## GeTiO3 (P4mm, No. 99)
TPSS results
mean atomic volume: 12.5 Å^3/atom

## ordered PbZr0.5Ti0.5O3 (P4/mmm, No. 123)
SevenNet-0 (machine-learned potential) results
mean atomic volume: 13.7 Å^3/atom

## HfWO5 (I4mm, No. 107), at 20 GPa
MACE-MPA-0 (machine-learned potential) results
mean atomic volume: 14.5 Å^3/atom

## SrNi2As2 (P4/nmm)
PET-OMat-S (machine-learned potential) results
mean atomic volume: 17.5 Å^3/atom